- Sc3C in R-3m: r²SCAN heat of formation -0.36 eV/atom
- FePt15Se16 in Fmm2: r²SCAN heat of formation -0.36 eV/atom
- SrPdCu in Pnma: r²SCAN heat of formation -0.34 eV/atom
- weberite-type Na2Te2O7: r²SCAN heat of formation -1.38 eV/atom
- Fe2TiO5 (iron(III) titanate) in Cmcm: r2SCAN+U+rVV10 heat of formation -2.27 eV/atom [observed: formation enthalpy = -1753.5 kJ/mol (pseudobrookite, 298 K)]
- PbGeF6 in P21/c, non-spin-polarized: PBE0 heat of formation -2.58 eV/atom
- Ba16Cu15GaO24 in Cm: r²SCAN heat of formation -1.84 eV/atom
- TaNbW in Fmm2: r²SCAN heat of formation -0.03 eV/atom
- Hf4GaC2 in Cmcm: r²SCAN heat of formation -0.84 eV/atom
- Li4Ni3V3Sb2O16 in Cm: r2SCAN+U heat of formation -2.01 eV/atom
- RbK3Li12Si4O16 in I4/m: r²SCAN heat of formation -2.49 eV/atom
- Y3CdN in Imma: r²SCAN heat of formation -1.01 eV/atom
- BiThTe in P4/nmm: r2SCAN+rVV10 heat of formation -1.09 eV/atom
- Fe3AlSi2 in P4/mmm: r²SCAN heat of formation -0.27 eV/atom
- C6H4SBr2 in P21/c: r2SCAN+rVV10 heat of formation 0.05 eV/atom
- TlV3O8 in P21/m: r²SCAN heat of formation -2.34 eV/atom
- InGa2AlO6 in Cm: r²SCAN heat of formation -2.28 eV/atom
- Sr2Cd2Bi3 in C2/m: r2SCAN+rVV10 heat of formation -0.66 eV/atom
- Bi3ScO6 in Cc, no spin: r²SCAN heat of formation -1.85 eV/atom
- Sc3Cu3Sb4 in I-43d: r²SCAN heat of formation -0.62 eV/atom
- KBaRhH6 in F-43m: r²SCAN heat of formation -0.58 eV/atom
- YMgNi2Ge2 in P-3m1: GGA-PBEsol heat of formation -0.64 eV/atom
- B2 ruthenium monosilicide, non-spin-polarized: r²SCAN heat of formation -0.65 eV/atom [observed: RuSi (phase not stated): formation enthalpy = -15.9 kcal/mol (298 K)]
- CoP2 (cobalt diphosphide) in P21/c: r2SCAN+rVV10 heat of formation -0.54 eV/atom